First-principles data

Stillinger-Weber (force field) gives HgZn4Se2Te3 [R3m] (+1.2% uniaxial strain along [11-20]) a lowest optical phonon frequency at Γ (imaginary shown as negative) of 28.92 cm^-1.

HSE06 predicts that cubic Ag1 Hf1 Mg1 Zn1 [F$\bar{4}$3m] has a lowest optical phonon frequency at Γ (imaginary shown as negative) of 114.9 cm^-1.

HSE06 gives triclinic Al1 Se1 Te3 Tl1 Zn1 [P1] a lowest optical phonon frequency at Γ (imaginary shown as negative) of 51.55 cm^-1.

Stillinger-Weber (force field) predicts that trigonal Cd1 S4 Se2 Zn5 [P3m1] (applied [11$\bar{2}$0]–[1$\bar{1}$00] shear of +2.25%) has a lowest optical phonon frequency at Γ (imaginary shown as negative) of 40.15 cm^-1.

PET-OMAD-S (machine-learned potential) predicts that LuWO4 [P2/c] (at 5 GPa) has a lowest optical phonon frequency at Γ (imaginary shown as negative) of 44.34 cm^-1.

r2SCAN predicts that rhombohedral Cr1 F6 Ni1 [R$\bar{3}$] has a lowest optical phonon frequency at Γ (imaginary shown as negative) of 145.3 cm^-1.

r2SCAN gives orthorhombic Ag1 Cu3 Nb6 [Amm2] a lowest optical phonon frequency at Γ (imaginary shown as negative) of 57.04 cm^-1.

PBEsol predicts that cubic Co3 Te4 V1 [P$\bar{4}$3m] has a lowest optical phonon frequency at Γ (imaginary shown as negative) of 65.18 cm^-1.

PBEsol predicts that orthorhombic strontium zirconium trioxide [Pnma] ((001) biaxial strain, ε = +2%) has a lowest optical phonon frequency at Γ (imaginary shown as negative) of 92.15 cm^-1, a mean electronic dielectric constant ε$_{∞}$ of 4.673 and a direction-averaged n(0) of 2.162.

r2SCAN predicts that rhombohedral Al1 Bi2 O6 Sc1 [R3] (biaxially strained by +1.5% in the (0001) plane, cell otherwise fixed) has a lowest optical phonon frequency at Γ (imaginary shown as negative) of 67.64 cm^-1, a mean electronic dielectric constant ε$_{∞}$ of 5.363, a direction-averaged n(0) of 2.316 and a birefringence Δn (n$_{e}$ − n$_{o}$) of -0.069.

PET-OMat-S (machine-learned potential) gives triclinic ordered In$_{0.5}$Ga$_{2.5}$N$_{2}$As [P1] a lowest optical phonon frequency at Γ (imaginary shown as negative) of 71.13 cm^-1.

SevenNet-0 (machine-learned potential) predicts that cubic Bi1 Hf1 Ni1 [F$\bar{4}$3m] has a lowest optical phonon frequency at Γ (imaginary shown as negative) of 119.8 cm^-1.